LAK on r2SCAN geometries gives a Ga atom (bonded to 4 O; 3.95 Å from the defect) at interstitial H (charge +1; as a hydroxyl; nearest metals Ga at 2.4 Å, Ga at 2.4 Å, Ga at 2.8 Å, Zn at 3.0 Å and Ga at 3.1 Å) in amorphous In-Ga-Zn-O (In:Ga:Zn = 1:4:1) (remark: such values missed their lab check; a learned potential made the glass) a quadrupole coupling C_Q of ⁷¹Ga of -18.1 MHz. r2SCAN gives a Ga atom (bonded to 5 O; 3.49 Å from the defect) at an O vacancy holding one H (charge +1; as H on metal; the missing O was bonded to 2 In and 1 Ga; nearest metals Ga at 1.7 Å, In at 2.1 Å, In at 2.3 Å, Ga at 3.4 Å and Ga at 3.5 Å) in indium gallium oxide (amorphous, 1 In per 2 Ga) (remark: such values missed their lab check; a learned potential made the glass) a quadrupole coupling C_Q of ⁷¹Ga of 24.5 MHz and a field-gradient asymmetry η of 0.64. HSE06 on r2SCAN geometries predicts that a Ga atom (bonded to 4 O; 3.66 Å from the defect) at an O vacancy (charge 0; the missing O was bonded to 1 In and 2 Ga; nearest metals Ga at 1.7 Å, Ga at 2.0 Å, In at 2.4 Å, In at 2.9 Å and Ga at 3.7 Å) in indium gallium oxide (amorphous, 2 In per 1 Ga) (remark: such values missed their lab check; a learned potential made the glass; it may ionize in a larger cell) has a quadrupole coupling C_Q of ⁷¹Ga of -16.0 MHz. r2SCAN predicts that a Ga atom (bonded to 5 O; to 4 O without the defect; 3.76 Å from the defect) at an O vacancy (charge +2; the missing O was bonded to 1 In and 2 Ga; nearest metals Ga at 2.5 Å, In at 2.7 Å, In at 3.4 Å, Ga at 3.6 Å and Ga at 3.7 Å) in indium gallium oxide (amorphous, 1 In per 5 Ga) (remark: such values missed their lab check; a learned potential made the glass; includes a lasting rearrangement of the glass) has a quadrupole coupling C_Q of ⁷¹Ga of 17.3 MHz and a field-gradient asymmetry η of 0.49. LAK on r2SCAN geometries predicts that a Ga atom (bonded to 4 O; 2.45 Å from the defect) at interstitial H (charge -1; as a hydroxyl; nearest metals Ga at 2.4 Å, Zn at 2.6 Å, Zn at 2.7 Å, Zn at 3.1 Å and Ga at 3.2 Å) in amorphous Ga-Zn oxide (Ga:Zn = 2:1) (remark: such values missed their lab check; a learned potential made the glass; metals trap two of the electrons; the sign means little, as η is near 1) has a quadrupole coupling C_Q of ⁷¹Ga of 16.7 MHz. HSE06 on r2SCAN geometries gives a Ga atom (bonded to 5 O at 1.83 to 1.99 Å) in amorphous In-Ga-Zn oxide (In:Ga:Zn = 2:3:1) (defect-free, quenched sample 5) (remark: such values missed their lab check; a learned potential made the glass) a quadrupole coupling C_Q of ⁷¹Ga of 24.1 MHz. HSE06 on r2SCAN geometries gives a Ga atom (bonded to 4 O at 1.84 to 1.89 Å) in gallium zinc oxide (amorphous, 5 Ga per 1 Zn) (pristine, quenched model 6) (remark: such values missed their lab check; a learned potential made the glass) a quadrupole coupling C_Q of ⁷¹Ga of 16.7 MHz. LAK on r2SCAN geometries gives a Ga atom (bonded to 5 O; to 6 O without the defect; 1.86 Å from the defect) at an O vacancy (charge +2; the missing O was bonded to 3 Ga; nearest metals Ga at 1.9 Å, Ga at 1.9 Å, Ga at 2.0 Å, Ga at 3.1 Å and Ga at 3.2 Å) in a-Ga₂O₃ (remark: such values missed their lab check; a learned potential made the glass) a quadrupole coupling C_Q of ⁷¹Ga of 19.3 MHz. HSE06 on r2SCAN geometries predicts that a Ga atom (bonded to 4 O; 3.70 Å from the defect) at interstitial H (charge -1; as H on metal; nearest metals Zn at 1.6 Å, Zn at 1.8 Å, Zn at 2.9 Å, In at 3.3 Å and Ga at 3.5 Å) in amorphous In-Ga-Zn-O (In:Ga:Zn = 1:2:1) (remark: such values missed their lab check; a learned potential made the glass; usually not the lowest form at this charge; includes a lasting rearrangement of the glass) has a quadrupole coupling C_Q of ⁷¹Ga of -9.9 MHz. LAK on r2SCAN geometries predicts that a Ga atom (bonded to 3 O and 2 H; to 4 O without the defect; 1.87 Å from the defect) at an O vacancy holding two H (charge 0; as two H on metals; the missing O was bonded to 2 Ga and 1 Zn; nearest metals Ga at 1.8 Å, Ga at 1.9 Å, Zn at 2.4 Å, Zn at 2.6 Å and Ga at 3.4 Å) in gallium zinc oxide (amorphous, 1 Ga per 1 Zn) (remark: such values missed their lab check; a learned potential made the glass; includes a lasting rearrangement of the glass) has a quadrupole coupling C_Q of ⁷¹Ga of 34.8 MHz. HSE06 on r2SCAN geometries gives a Ga atom (neighbours O at 1.82, 1.85 and 1.87 Å; H at 1.65 Å; nearest metal Ga at 3.00 Å; 1.65 Å from the defect) at an O vacancy holding two H (charge +2; as one H on metal and a hydroxyl; the missing O was bonded to 1 Ga and 2 Zn; nearest metals Ga at 1.9 Å, Zn at 2.0 Å, Zn at 2.5 Å, Ga at 3.3 Å and Zn at 3.4 Å) in amorphous In-Ga-Zn-O (In:Ga:Zn = 1:1:2) (remark: such values missed their lab check; a learned potential made the glass) a quadrupole coupling C_Q of ⁷¹Ga of -9.7 MHz and a field-gradient asymmetry η of 0.40. LAK on r2SCAN geometries gives a Ga atom (bonded to 4 O; 3.33 Å from the defect) at interstitial H (charge -1; as a hydroxyl; nearest metals Zn at 2.3 Å, Zn at 2.4 Å, Zn at 2.5 Å, Ga at 2.5 Å and Zn at 2.7 Å) in gallium zinc oxide (amorphous, 1 Ga per 5 Zn) (remark: such values missed their lab check; a learned potential made the glass; metals trap two of the electrons, and in HSE06 such forms are almost never as stable as charge +1; includes a lasting rearrangement of the glass) a quadrupole coupling C_Q of ⁷¹Ga of -16.5 MHz.